Calculated properties

Formula	Space group	Case	observed	Functional	Remark	Result
Ti₂MnCu	P4/mmm	-	-	DFT (r2SCAN)	-	width of the hyperbolic region 0.00 eV; mean imaginary dielectric constant ε₂ due to interband transitions at wavelengths of 800 to 2500 nm 27
IrPdSi	Pnma	-	-	DFT (r2SCAN)	-	stiffness matrix element C44 40.5 GPa; stiffness matrix element C55 61.7 GPa; stiffness matrix element C66 80.5 GPa
MgHf₄Te₈	R-3m	-	-	r²SCAN+rVV10	-	hafnium 5d occupation number per atom 2.9; tellurium 5s occupation number per atom 1.8; E_F-referenced center of mass of the occupied Te 5s partial DOS -11.83 eV; tellurium 5p occupation number per atom 4.5; E_F-referenced center of mass of the occupied Te 5p partial DOS -3.44 eV
DyMnO₃	Pnma	-	bulk modulus = 192 GPa (orthorhombic, synchrotron XRD)	r²SCAN+U	4f levels left out; 4f moments left out	band gap pressure coefficient -26.3 meV/GPa; theoretical band gap volume deformation potential 4.61 eV; theoretical volume deformation potential of the minimum direct band gap 4.60 eV; d ln M/d ln V 0.16; B 175 GPa
Cs₃KCd₂Cl₈	P-3m1	-	-	hybrid DFT (HSE06)	-	theoretical VBM–CBM gap 5.53 eV
La₂GaSi₃	Pmm2	-	-	DFT (r2SCAN)	-	400–700 nm absorption cross section per volume of a sphere in water in the small-particle limit 20 μm²/μm³; 700–1350 nm absorption cross section per volume of a sphere in water in the small-particle limit 4.6 μm²/μm³
Bi₂Ga₂Al₂O₉	Pbam	-	-	DFT (r2SCAN)	-	bulk modulus K 110 GPa
C₄H₄O₆Pb	P2₁2₁2₁	-	-	r²SCAN+rVV10	-	shear elastic modulus 21.1 GPa; elastic modulus (E) 53.4 GPa; transverse contraction ratio 0.27; theoretical density 4.13 g cm⁻³; B 35.0 GPa; elastic anisotropy (universal index) 0.94
Zr3CN2	Immm	-	-	DFT (r2SCAN)	-	L* value 75; a* value 16; CIELAB b* 53; colour coordinate C* (CIELAB) 55
TaZn2	Fd-3m	-	-	DFT (r2SCAN)	-	400–700 nm absorption cross section per volume of a sphere in water in the small-particle limit 16 μm²/μm³; 700–1350 nm absorption cross section per volume of a sphere in water in the small-particle limit 5.0 μm²/μm³
HfRuIrZn	Pmmm	-	-	DFT (r2SCAN)	-	bulk modulus K 216 GPa
Fe₂Ni₅	C2/c	-	-	DFT (r2SCAN)	-	stiffness matrix element C46 -9.1 GPa
KCu₂CrCl₈	P-1	-	-	r²SCAN+U+rVV10	-	mean Bader effective charge Q_B of K 0.89 e; mean Bader effective charge Q_B of Cu 1.01 e; mean Bader effective charge Q_B of Cr 1.66 e; mean Bader effective charge Q_B of Cl -0.57 e
Sr₆RhIr	Amm2	Ir-193 Moessbauer spectrometry	-	r²SCAN+rVV10	-	isomer shift (IS) at the Ir site relative to Ir metal 2.16 mm/s
RbNb3O8	Pmmn	-	-	DFT (r2SCAN)	-	Nb–O nearest-neighbor distance 1.75 Å; Rb–O nearest-neighbor distance 2.79 Å
MgFe₂NiC	P4/mmm	-	-	DFT (r2SCAN)	-	mean Bader effective charge Q_B of Mg 1.57 e; mean Bader effective charge Q_B of Fe 0.08 e; mean Bader effective charge Q_B of Ni -0.31 e; mean Bader effective charge Q_B of C -1.42 e